With HSE06, we obtain for AlZnNi3Ca [P2/m] (remark: without LO-TO splitting) a top optical phonon of 352 cm⁻¹.

With PBEsol, we obtain for Ti3W2V [P4/mmm] (remark: not the ground state; doubtful; without LO-TO splitting) a top optical phonon of 254 cm⁻¹.

With optPBE-vdW, we obtain for In2CuAgSe4 [I-4] (sheared by +4.5% between the [001] and [100] axes) (remark: without LO-TO splitting) a top optical phonon of 196 cm⁻¹.

Calculations on Ca2SrTeO6 [R-3] with MACE-MPA-0+D3(BJ) (machine-learned potential) (remark: without LO-TO splitting) yield a top optical phonon of 686 cm⁻¹.